Calculated properties

formula	space group	case	method	remark	result
the Y adatom on Si-terminated CrB-type YSi(110)	-	ideal cut, lowest-energy termination	RPBE	the same calculation in r2SCAN missed its lab check on pure metals' adatoms; uses lower magnetic states in which it wasn't relaxed; this ideal face wouldn't be stable in equilibrium	migration barrier (along [001]) 1.03 eV; migration barrier (across [001]) 1.22 eV
Al adatom on the Al-terminated (111) surface of CsCl-type RuAl	-	unreconstructed, termination with the lowest surface energy	RPBE	the same calculation in r2SCAN missed its lab check on pure metals' adatoms; this ideal face wouldn't be stable in equilibrium; uses lower magnetic states in which it wasn't relaxed	migration barrier 0.77 eV
titanium (Ti)	P6_3/mmc	Cu_i migration	DFT (r2SCAN)	not checked against measurements; activation energies built on it missed their lab check	migration barrier (in all three dimensions) 0.26 eV
HZO (HfZrO4)	Pc	S_i migration, an ordered alloy, path: the lowest for long-range travel along one line, charge +2	hybrid DFT (HSE06)	not checked against measurements	migration barrier 1.35 eV